First-principles data

Within r²SCAN, orthorhombic Al3Pt2Hf in No. 26 is found to have an absorption cross section per unit volume of a small sphere in water from 400 to 700 nm of 16 μm²/μm³ and an absorption cross section per unit volume of a small sphere in water from 700 to 1350 nm of 4.3 μm²/μm³.

rhombohedral BiAu8Ca3 in No. 160 was studied in r²SCAN, where its absorption cross section per unit volume of a small sphere in water from 400 to 700 nm equals 20 μm²/μm³ and its absorption cross section per unit volume of a small sphere in water from 700 to 1350 nm equals 4.1 μm²/μm³.

Within r²SCAN, tetragonal Zn5Ca2Ge3 in No. 115 is found to have an absorption cross section per unit volume of a small sphere in water from 400 to 700 nm of 12 μm²/μm³ and an absorption cross section per unit volume of a small sphere in water from 700 to 1350 nm of 4.6 μm²/μm³.

Within r²SCAN, orthorhombic Ga3Zn2Mg3 in No. 63 is found to have an absorption cross section per unit volume of a small sphere in water from 400 to 700 nm of 7.8 μm²/μm³ and an absorption cross section per unit volume of a small sphere in water from 700 to 1350 nm of 3.2 μm²/μm³.